Computed values

MnAu2 in I4/mmm, No. 139, (110) slab, 4.7 Å film by DFT (PBEsol) → net moment 1.46 μB per atom
NiO in Fm-3m by vdW-DF-cx (remark: not the ground state) → net moment 0.73 μB per atom
SrNiO2 in Cmcm, No. 63, (001) slab, 7.4 Å film by DFT (r2SCAN) → net moment 0.25 μB per atom
CoCuAl2 in P4/mmm, No. 123 by DFT (LDA) → net moment 0.00 μB per atom
HfNb2TiO8 in Cmm2, No. 35 by DFT (PBE) → net moment 0.16 μB per atom
tetragonal rutile vanadium dioxide by PW91 → net moment 0.33 μB per atom
CrAu4 in I4/m, (110) surface, 13.9 Å film by RPBE → net moment 0.83 μB per atom
Sr4Fe2NiPtO12 in I4/mmm, No. 139 by DFT (PBE) → net moment 0.50 μB per atom
VPt3 in Pm-3m, No. 221, (111) slab, 4.5 Å film by DFT (r2SCAN) → net moment 0.36 μB per atom
YCrO3 in Pnma, (001) surface, 10.4 Å film by DFT (PBEsol) (remark: not the ground state) → net moment 0.60 μB per atom
TiS, (11-20) film, about 8 Å thick, with Se for the outermost S by DFT (LDA) → net moment 0.20 μB per atom
NiAg3, (111) film, about 9 Å thick, with Pt for the outermost Ag by DFT (LDA) → net moment 0.16 μB per atom
Fe6CoNiB8 in Pm, No. 6 by revPBE → net moment 0.36 μB per atom
VSnSSe3 in Cm, No. 8, ultrathin sheet, 2 layers by DFT (PBE) → net moment 0.14 μB per atom
Ni3Fe in Pmmn, No. 59 by DFT (PBE) → net moment 1.16 μB per atom [observed: Ni3Fe (Cu3Au type, Pm-3m): saturation moment per atom 1.2 μB (ordered, approximate)]
PtPdNi2 in Pmmm, (110) surface, 6.5 Å film by DFT (PBE) → net moment 0.62 μB per atom
MnAlGe, (100) film, about 10 Å thick by DFT (PBE) → net moment 0.77 μB per atom
MnBi2Te4 in R-3m, No. 166, ultrathin sheet, 2 layers by DFT (PBEsol) → net moment 0.71 μB per atom
PtNiCu2 in Cm, No. 8, (010) slab, 6.6 Å film by BLYP → net moment 0.13 μB per atom
L12 MnNi3 in Pm-3m, No. 221, (111) slab, 8.2 Å film by DFT (PBE) → net moment 1.32 μB per atom
FeCoNi2 in Pmmm by DFT (PBEsol) → net moment 1.39 μB per atom
Ni3Ga, (111) thin film, about 8 Å thick by DFT (r2SCAN) → net moment 0.30 μB per atom
CoPdNi in P3m1, No. 156 by DFT (r2SCAN) → net moment 1.01 μB per atom
RhCo in P-6m2, No. 187 by LDA (VWN) → net moment 1.07 μB per atom
VGaO3 in R32 by DFT (PBEsol) → net moment 0.40 μB per atom
L21 ZrCo2Sn, (110) slab, 8.8 Å film by r²SCAN+rVV10 → net moment 0.41 μB per atom
Cu2ReBr6 in R-3, No. 148, ultrathin sheet, 2 layers by rev-vdW-DF2 → net moment 0.33 μB per atom
FeCo4 in C2/m, No. 12, (100) slab, 7.1 Å film by DFT (PBE) → net moment 1.90 μB per atom
CoCu4, (100) thin film, about 7 Å thick ({211} on the underlying cubic axes) by DFT (r2SCAN) → net moment 0.38 μB per atom
VCo3N in Pm-3m, No. 221 by DFT (LDA) → net moment 0.79 μB per atom
CdCl2-type cobalt chloride in R-3m, No. 166, ultrathin sheet, 2 layers by rev-vdW-DF2 → net moment 1.00 μB per atom
V2MnCo in P4/mmm, No. 123, (110) slab, 8.1 Å film by DFT (r2SCAN) (remark: doubtful) → net moment 0.19 μB per atom